Calculated properties

Crystal & Space group & System & Theory & Remark & Result \\
\hline
HfZrS4 & C2/m & sheet, 1 layer & r²SCAN+D3(BJ) & - & cleavage energy 0.33 J/m² \\
Cd$_{7}$HgSe$_{7}$Te & Cm & neutral vacancy on the cadmium sublattice (VCd) (site 2 of 7), 32-atom supercell, elemental reference states & hybrid DFT (HSE06) & doubtful: it includes the strain energy of another functional's geometry & defect formation energy 4.28 eV \\
CaGaIr$_{2}$Y(010) surface & Imm2 & t$_{film}$ = 8.6 Å & DFT-LDA & doubtful: it includes the strain energy of another functional's geometry & surface energy 1.87 J/m² \\
LaTi2O6 & I-42m & - & DFT (PBEsol) & - & density of states within about 0.4 eV of the Fermi level 0.524 states/eV per atom \\